Simulation summary

Within HSE06 hybrid DFT, vanadium at a substitutional site in silicon (charge -1, spin 1, about Td symmetry, nucleus: Si with 3 Si at 2.34 Å and 1 V at 2.45 Å, 2.45 Å from the atom with the most spin, mean of 4 alike) (remark: the isotropic part lacks core polarization) is found to have a ²⁹Si isotropic hyperfine coupling constant of 50.5 MHz and an A$_{dip}$(²⁹Si) (A∥ = A$_{iso}$ + 2A_dip) of 2.66 MHz.